First-principles data

We ran PBE on Co4Fe2InGe (P4/nmm) and found that its mass density is 8.817 g/cm3, its average nearest-neighbor distance is 2.505 Å, its a-axis lattice constant is 4.119 Å, its cell length c is 11.87 Å and its mean bond length between the In site and its 8 nearest neighbours is 2.601 Å. When rhombohedral zinc osmium arsenide (ZnOsAs₂) (R3m) is calculated with PBEsol, the mass density is 7.922 g/cm3, the average nearest-neighbor distance is 2.369 Å, the a-axis lattice constant is 3.931 Å, the cell length c is 19.05 Å and the mean bond length between the Os site and its 4 nearest neighbours is 2.364 Å. We ran PBE on cubic Ni-Ag-Sn compound Ni₂AgSn (Fm3̄m) and found that its mass density is 9.617 g/cm3, its average nearest-neighbor distance is 2.682 Å, its a-axis lattice constant is 6.193 Å and its mean bond length between the Ag site and its 8 nearest neighbours is 2.682 Å. In experiments on unstrained NiAl (Pm-3m), the density is 5.869 g/cm³. We ran PBEsol on B2 nickel monoaluminide (Pm3̄m) (biaxially strained by -1.6% in the (110) plane) and found that its mass density is 6.194 g/cm3, its average nearest-neighbor distance is 2.440 Å, its distance from aluminum to the closest atom in its first coordination shell is 2.440 Å, its first-shell Al bond distance (max.) is 2.484 Å and its (110) out-of-plane strain is 1.107 %. When trigonal cadmium zinc telluride (CdZn₅Te₆) (P3m1) is calculated with PBE, the mass density is 5.450 g/cm3, the average nearest-neighbor distance is 2.692 Å, the a-axis lattice constant is 4.406 Å, the cell length c is 21.84 Å and the mean bond length between the Te site and its 4 nearest neighbours is 2.710 Å. When TbCd2Ga (Fm-3m) is calculated with PBEsol, the mass density is 8.773 g/cm3, the average nearest-neighbor distance is 3.032 Å, the a-axis lattice constant is 7.002 Å and the mean bond length between the Cd site and its 8 nearest neighbours is 3.032 Å. When hexagonal zirconium molybdenum nitride (ZrMoN₂) (P6̄m2) is calculated with PBE, the mass density is 7.920 g/cm3, the average nearest-neighbor distance is 2.210 Å, the a-axis lattice constant is 3.170 Å, the cell length c is 10.37 Å and the mean bond length between the Zr site and its 6 nearest neighbours is 2.279 Å. We ran PBE on RbBiSe2 (R-3m) and found that its mass density is 5.673 g/cm3, its average nearest-neighbor distance is 3.118 Å, its a-axis lattice constant is 4.357 Å, its cell length c is 24.16 Å and its mean bond length between the Se site and its 3 nearest neighbours is 3.001 Å. We ran PBEsol on trigonal As₂O₆Pt (P3̄1m) and found that its mass density is 7.643 g/cm3, its average nearest-neighbor distance is 1.917 Å, its a-axis lattice constant is 4.942 Å, its cell length c is 4.529 Å and its mean bond length between the Pt site and its 6 nearest neighbours is 2.172 Å. Measurements on unstrained ZnCr2S4 (kalininite, spinel, Fd-3m) find a density of 4.045 g/cm³ (natural mineral with minor Cu, V and Sb, calculated from X-ray cell). We ran PBE on thiospinel zinc thiochromite (ε_[001] = -1.5%, uniaxial) and found that its mass density is 3.933 g/cm3, its average nearest-neighbor distance is 2.364 Å, its distance from chromium to the closest atom in its first coordination shell is 2.396 Å, its first-shell Cr bond distance (max.) is 2.409 Å and its average transverse strain is 0.506 %. When hexagonal Sc-Os compound ScOs₂ (P6₃/mmc) (ε_[11̄00] = +1.5%, uniaxial) is calculated with r2SCAN, the mass density is 14.18 g/cm3, the average nearest-neighbor distance is 2.684 Å, the distance from osmium to the closest atom in its first coordination shell is 2.474 Å, the first-shell Os bond distance (max.) is 3.075 Å and the average transverse strain is -0.576 %. We ran r2SCAN on NbCo6Ge4Si2 (P-6m2) and found that its mass density is 8.270 g/cm3, its average nearest-neighbor distance is 2.387 Å, its a-axis lattice constant is 4.933 Å, its cell length c is 7.557 Å and its mean bond length between the Nb site and its 20 nearest neighbours is 2.971 Å.